1. Sc4In4N in P4/mmm: DFT-r2SCAN r2SCAN resistivity of a square wire of width 8 nm at 300 K 47.5 μΩ·cm
2. InBi in P-6m2: DFT-PBEsol incompressibility 41 GPa
3. LiAlC in Pnma: DFT-r2SCAN net magnetization 0.00 μB per atom
4. Na3Sm4BiRh5Ta3O24 in P21/m: DFT-r2SCAN crystal density 8.14 g/cm^3, ΔE vs. competing phases 26 meV per atom